Simulation summary

## TaCo6Si6 (P6/mmm)
PET-OMat-S (machine-learned potential) results
B0: 211 GPa

## YLuNi2In4 (Amm2)
PBEsol results
B0: 94 GPa

## CrSbSe (P213)
PET-OMat-S (machine-learned potential) results
B0: 70 GPa

## Ta3Ru2Al (P4/mmm)
PBEsol results
B0: 202 GPa

## Co2Pt2Cu5 (Imm2)
MACE-MPA-0 (machine-learned potential) results
B0: 161 GPa

## CdMn2Br6 (P-31m)
rVV10 results
B0: 24 GPa

## Lu2HfIn5 (Cmmm)
PBEsol results
B0: 74 GPa

## AuSbTe (C2/c)
PBEsol results
remark: doubtful: it relaxed to a cell whose proportions differ from the given one's by over 8%
B0: 41 GPa

## Ta2NbO6 (P4_2/mnm)
MACE-MPA-0 (machine-learned potential) results
B0: 224 GPa

## Rb6Na2Au4BiSb3 (Cm)
PET-OMat-S+D3(BJ) (machine-learned potential) results
B0: 19 GPa

## ZrRuRhGa (F-43m)
PBEsol results
B0: 210 GPa

## MgSc2B6 (P6/mmm)
HSE06 results
B0: 186 GPa

## LiBaBi (P63/mmc)
SevenNet-0 (machine-learned potential) results
B0: 32 GPa

## La3Au2 (Fmmm)
r2SCAN results
B0: 39 GPa

## BaSrMg4Ti4O14 (Cm)
SevenNet-l3i5 (machine-learned potential) results
B0: 118 GPa

## BaEuH2Cl2 (Imma)
PET-OMat-S (machine-learned potential) results
B0: 35 GPa

## NaCdAs (F-43m)
PBEsol results
B0: 45 GPa

## Y3GaO (Cmcm)
PBEsol results
B0: 85 GPa

## Zr4Co5RhNi6 (Fmmm)
PET-OMat-S (machine-learned potential) results
B0: 165 GPa

## wurtz-stannite AgCd2GaSe4
PET-OMAD-S+D3(BJ) (machine-learned potential) results
B0: 59 GPa

## CoCu3 (C2/m)
MACE-MPA-0 (machine-learned potential) results
B0: 145 GPa

## MgScAu2 (P63/mmc)
PBEsol results
B0: 106 GPa

## Ru2CoAl3 (P4/nmm)
PBEsol results
B0: 210 GPa

## Ti5In (Amm2)
PBEsol results
B0: 116 GPa

## Mg3Sc4Hf (P4/mmm)
PBEsol results
B0: 56 GPa

## Ni6CuAgAl4 (I4/mmm)
HSE06 results
B0: 157 GPa

## Hf2Ta2GaSi (C2)
r2SCAN results
B0: 174 GPa

## Mo8Ru (I4/mmm)
PET-OMAD-S (machine-learned potential) results
B0: 264 GPa

## ScTaAu8 (P4/m)
HSE06 results
B0: 160 GPa

## LiAuS2 (C2/m)
PBEsol results
B0: 46 GPa

## Ta4TiV3Fe4 (P2/m)
PBEsol results
B0: 237 GPa

## MoPd2Ge3 (Pmc2_1)
PET-OMat-S (machine-learned potential) results
B0: 143 GPa